Computed values

Within r²SCAN+D3(BJ), Cs2NaGaH6 (space group Fm-3m, No. 225) is found to have a static dielectric constant ε_0 of 10. Within DFT-PBEsol, V2Os (space group P-3m1) is found to have a B_0 of 284 GPa. LaMo2B2N (space group I4/mmm, No. 139) was studied in LAK, where its average volume per atom equals 14 Å³ per atom. Within DFT (r2SCAN), CoCu8 (space group I4/mmm, No. 139) (on the lattice of CoNi8) is found to have a nearest-neighbor distance averaged over all atoms of 2.456 Å and an average distance from the Cu site to its 12 nearest neighbors of 2.461 Å. Within hybrid DFT (HSE06), Sr3Zn2O5 (space group Immm) is found to have an average volume per atom of 15 Å³ per atom. La2NbAsO8 (space group I-4m2) was studied in DFT (r2SCAN), where its average volume per atom equals 16 Å³ per atom. Within r²SCAN+SOC, CoGe2 (space group Cmce, No. 64) (-0.75% biaxial strain in the (001) plane) is found to have an electronic DOS in a window of about ±0.4 eV centered on the Fermi energy of 0.384 states/eV per atom. HfZrCu2 (space group P4mm, No. 99) (on the lattice of HfZrAg2) was studied in hybrid DFT (HSE06), where its electronic DOS in a window of about ±0.2 eV centered on the Fermi energy equals 0.527 states/eV per atom and its ⟨v_F⟩ equals 4.548 10⁵ m/s. Pb2HgO2Cl2 (space group C2/m, No. 12) was studied in DFT (r2SCAN), where its mean nearest-neighbour (NN) distance of lead for a coordination number of 3 equals 2.396 Å. SnPbMg2SeTe3 (space group Pm, No. 6) was studied in SevenNet-l3i5 (machine-learned potential), where its average volume per atom equals 34 Å³ per atom. Mg3ZnSi2O8 (space group R-3m, No. 166) was studied in DFT (r2SCAN), where its CBM effective mass equals 0.37 m₀. Cd6S3Se2Te (space group P3m1, No. 156) was studied in hybrid DFT (HSE06), where its ΔH_f equals -0.7 eV atom⁻¹. V6PdSb (space group Pm-3, No. 200) was studied in rSCAN, where its total magnetic moment per atom equals 0.4 μ_B/atom. Within DFT (r2SCAN), K2SeS (space group P63mc, No. 186) (remark: without LO-TO splitting) is found to have a top zone-centre optical mode of 358 cm-1. LiAgGa2S4 (space group I-42m, No. 121) (+1.2% biaxial strain in the (001) plane) was studied in DFT (r2SCAN), where its minimum optical phonon frequency ω_min at the Γ point (imaginary modes negative) equals 60.98 cm-1. MgZnSeTe (space group Cc, No. 9) was studied in hybrid DFT (HSE06), where its CBM effective mass equals 0.16 m₀. GeSc2STe3 (space group R3m, No. 160) (+1% biaxial strain in the (0001) plane) was studied in r²SCAN+rVV10, where its a-axis lattice constant equals 3.973 Å, its lattice constant c equals 40.73 Å, its density ρ equals 5.164 g/cm^3, its nearest-neighbor distance averaged over all atoms equals 2.771 Å, its minimum first-shell coordination distance d_min of Sc equals 2.735 Å and its distance from Sc to its farthest first-shell neighbor equals 2.855 Å. BaPdAgCd (space group R3m, No. 160) was studied in DFT (r2SCAN), where its bulk resistivity at room temperature equals 18 micro-ohm cm. Ag2InF5 (space group Immm) was studied in DFT (LDA) (remark: doubtful: it includes the strain energy of another functional's geometry), where its ΔH_f equals -1.8 eV atom⁻¹. Within DFT (r2SCAN), Li2ZnBr2Cl2 (space group Cmm2, No. 35) is found to have a maximum phonon frequency at Γ (simulation cell) of 369.2 cm-1 and an excess enthalpy over a mechanical mixture of P-42m Li2ZnBr4 and P-42m Li2ZnCl4 of 0.444 meV/atom. Pb2CdSn3Te6 (space group C2/m, No. 12) was studied in PET-MAD-S 1.6 (machine-learned potential), where its average volume per atom equals 33 Å³ per atom. In3GaSbAs3 (space group Amm2) (+2.4% biaxial strain in the (100) plane) was studied in hybrid DFT (HSE06), where its calculated energy band gap equals 0.0 eV. Within MACE-MPA-0 (machine-learned potential), Zr4GaSi (space group I422, No. 97) is found to have a single-crystal elastic constant C44 of 76.72 GPa, a Poisson's ratio (Hill) of 0.268, a longitudinal acoustic velocity (polycrystalline average) of 5.365 km s⁻¹, an aggregate shear-wave velocity V_S of 3.020 km s⁻¹ and a Debye temperature Θ_D from the average sound velocity of 369.9 K. Within SCAN, stannite-type Cu2ZnSiTe4 is found to have an average volume per atom of 26 Å³ per atom.